First-principles data

At the hybrid DFT (HSE06) level, Nb2Pt in I4/mcm (-1.6% biaxial strain in the (001) plane) shows a lowest q = 0 optical phonon frequency ν_opt (minus sign if imaginary) of 99.84 1/cm. At the HLE16 level, ordered CoPSe0.25S0.75 in R3 shows a directional harmonic mean hole mass ⟨1/mh*⟩⁻¹ of 0.428 m0. When SrPbO3 (orthorhombic distorted perovskite, Pnma) is measured, the density is 7.79 g/cm³. According to hybrid DFT (HSE06), the strontium lead oxide SrPbO3 in I4/mcm has a density of 7.805 g/cm^3, an avg. NN distance rNN of 2.235 Å, a lattice parameter a of 5.838 Å, a length of lattice vector c of 8.561 Å and an average distance d_avg from Sr to the 8 nearest atoms of 2.762 Å. At the hybrid DFT (HSE06) level, ordered In0.75Ga0.25N in P-43m shows a heat of formation of -0.04 eV/atom. At the hybrid DFT (HSE06) level, the Hf-Ta-Cd compound HfTaCd in P4/nmm shows a heat of formation of -0.01 eV/atom. According to DFT (r2SCAN), ordered Li2ZrSe1.5S1.5 in Cm has a static dielectric constant of 16.5. According to DFT (r2SCAN), ordered Ta0.5Nb0.5PtAu4 in C2/m has a volume per atom of 17.1 Å³ per atom. According to DFT (r2SCAN), the Ag-Cu compound Ag5Cu in P-3m1 has an electrical resistivity at 300 K of 3.0 uOhm cm. According to PET-MAD-S 1.6 (machine-learned potential), CaYC4 in Cmmm (+2% uniaxial strain along [001]) (remark: without LO-TO splitting) has an ω_max(Γ) of 1840 1/cm. At the DFT (LDA) level, HgPb2O2I2 in C2/m shows a directional harmonic mean hole mass ⟨1/mh*⟩⁻¹ of 0.756 m0, an isotropic shear modulus μ (Hill approximation) of 16.80 GPa, a Hill-averaged Young's modulus of 44.06 GPa and a Poisson's ratio (Hill) of 0.311. At the r²SCAN+D3(BJ)-ATM level, Zn2AlGa3O8 in R-3m shows a heat of formation of -2.25 eV/atom. According to DFT (r2SCAN), KNaLiVSe4 in I-4 has a volume per atom of 27.5 Å³ per atom. At the hybrid DFT (HSE06) level, Sr2Bi2O2Te3 in C2/m shows a B0 of 30 GPa. At the PET-OMat-S (machine-learned potential) level, the Sc-Nb-Mg compound ScNb2Mg in P4/mmm shows an isotropic shear modulus μ (Hill approximation) of 23.00 GPa, a Hill-averaged Young's modulus of 63.79 GPa, a second-order elastic constant C11 of 107.5 GPa, a second-order elastic constant C12 of 105.6 GPa, a second-order elastic constant C13 of 75.03 GPa and a second-order elastic constant C33 of 121.0 GPa. According to r²SCAN+D3(BJ), Ca2SiSe4 in Ama2 has a calculated energy band gap of 2.77 eV. According to DFT (r2SCAN), MgBe3SeTe3 in R3m has a directional harmonic mean hole mass ⟨1/mh*⟩⁻¹ of 0.450 m0.